Simulation summary

bare Ru(0001), surface Ru atom (bonded to 9 Ru, and to 2 C and Hf of the adsorbate; 0.1 Å above the adsorbate-free surface's top heavy atom) beside intact adsorbed HfCp2Me2, coverage 0.99 per nm² by RPBE ΔSCF on r2SCAN+rVV10 geometries (remark: its lab check passed, but had no case like this; partly dissociated, with a bond stretched by over 18%) -> Ru 3d5/2 core-level binding energy relative to E_F (calibrated against one experimental peak) 279.75 eV, Ru 3d5/2 core-level shift with respect to the substrate line -0.24 eV